Calculations on PuHgBr6 in C2/m with r²SCAN+rVV10 yield a nearest neighbours (Pu–Br) of 2.71 Å and a nearest neighbours (Hg–Br) of 2.75 Å.
Calculations on Zn2CuNi in Pmmn with DFT (r2SCAN) yield a calculated band gap of 0.00 eV.
Calculations on C10H13ClN2O4 in P21 with r²SCAN+rVV10 shifted to the HSE06 gap yield a refractive index at long wavelengths of 1.72, an electronic permittivity of 2.95, a refractive index at 589 nm of 1.76, a birefringence at long wavelengths of 0.208, a birefringence at 589 nm of 0.259 and a Abbe number of 19.
With DFT (r2SCAN), we obtain for LiAgO in I4/mmm a bulk modulus of 73 GPa.
Calculations on Co2Fe2Ge in R-3m with DFT (r2SCAN) yield a formation energy of -0.13 eV per atom.
With DFT (r2SCAN), we obtain for RbMgScF6 in Imma a distance to the next valence band of 0.00 eV.
With DFT (r2SCAN), we obtain for Ga2ZnSr5 in I4/mcm a magnetic moment of 0.06 μB per atom.
With DFT (r2SCAN), we obtain for ZnPt3La2Ge4 in P-4m2 a nearest neighbours (Pt–Ge) of 2.50 Å, a nearest neighbours (Zn–Ge) of 2.58 Å and a nearest neighbours (La–Ge) of 3.31 Å.
Calculations on Zn2SrNa2S4 in C2/m with DFT (r2SCAN) yield an electron effective mass of 0.30 electron masses.
Calculations on AuSb5 in C2/m with r²SCAN+rVV10 yield a mean Bader basin volume (Au) of 25.0 Å³ and a mean Bader basin volume (Sb) of 27.1 Å³.
With DFT (r2SCAN), we obtain for GdB2C2 in P4/mbm a permittivity at 633 nm (ε1) of 0.07 and a permittivity at 633 nm (ε2) of 5.9.
Calculations on Ag3CuS2 in I41/amd with DFT (r2SCAN) yield a field gradient Vzz (Cu) of -7.98 ×10²¹ V/m², a field gradient's asymmetry (Cu) of 0.09, a quadrupole coupling size (Cu) of 42.4 MHz, a highest NQR line (Cu) of 21.2 MHz, a field gradient Vzz (S) of -4.00 ×10²¹ V/m² and a field gradient's asymmetry (S) of 0.61.